Simulation summary

crystal & space group & system & method & remark & result \\
\hline
ordered In$_{0.5}$Ga$_{0.25}$Al$_{0.25}$Te (100) surface & C2 & t$_{film}$ = 17.6 Å & vdW-DF2 & doubtful: it includes the strain energy of another functional's geometry & surface energy 0.26 J/m2 \\
FeCo$_{2}$Pt & - & (100) thin film, about 7 Å thick, with manganese in place of the outermost iron & PBEsol & - & work function 4.80 eV \\
V$_{2}$Pt$_{3}$Pd & Cmmm & - & PBEsol & - & elastic Debye temperature 394.1 K \\
HfCoNi$_{4}$ & F$\bar{4}$3m & neutral Hf monovacancy (VHf), cell size N$_{atoms}$ = 24 & PBEsol+SOC & - & density of states within about 0.4 eV of the Fermi level 1.416 states/eV per atom; net spin moment of the cell 12.07 μB; largest spin moment on one atom 1.783 μB; largest orbital moment on one atom, in size 0.153 μB \\